Simulation summary

- a single Co adatom on Mo(110) with Sb in a quarter of its top layer: RPBE (remark: the same calculation in r2SCAN+rVV10 missed its lab check on metal adatoms; the adatom is metastable, as it's lower once it enters or rearranges the surface; functionals disagree on its spin; the added element's arrangement is assumed) energy change on adsorbing an isolated atom on the surface (negative if bound) -3.253 eV